First-principles data

Pb4SnS2Se3 (R-3m)
functional: GGA-PBEsol
calculated Eg^dir: 0.177 eV

SnGeO3 (#63)
functional: r²SCAN
remark: doubtful
directional harmonic mean hole mass ⟨1/mh*⟩⁻¹: 0.556 m0

purple gold (AuAl2)
functional: HSE12
calculated VBM–CBM gap: 0.00 eV
lab value: band gap 0 eV (a metal, no gap)

C28H20N2O2S2 (P21/c), at 0.5 GPa
functional: SCC-DFTB+LJ (tight binding)
calculated VBM–CBM gap: 1.35 eV